First-principles data

- InAlP2 (P-4m2), interstitial Ti: r2SCAN with HSE06 band edges (remark: a lower state may be missing; a charge may not be stable; such peaks were too low in GaN) emission peak if radiative (electron capture at charge +2) 0.78 eV
- Zn4SeS3 (P-43m), Sn on Se's site, an ordered alloy: r2SCAN with HSE06 band edges (remark: such peaks were too low in GaN) emission peak if radiative (electron capture at charge +1) 1.17 eV
- tetragonal perovskite barium titanate, Ce_Ba: r2SCAN with HSE06 band edges (remark: the perfect host is probably unstable at 0 K; such peaks were too low in GaN; not checked against measurements) emission peak if radiative (hole capture at charge +1) 1.17 eV
- ordered Ga0.75Al0.25P (P-43m, #215), Pt_Al, ordered phase of the alloy: r2SCAN with HSE06 band edges (remark: a lower state may be missing; a charge may not be stable; such peaks were too low in GaN) emission peak if radiative (electron capture at charge 0) 1.11 eV
- cubic scandium oxide, Au_Sc, Wyckoff position 24d, coordinated by 6 O at an average distance of 2.12 Å: r2SCAN with HSE06 band edges (remark: such peaks were too low in GaN) emission peak if radiative (hole capture at charge -2) 1.79 eV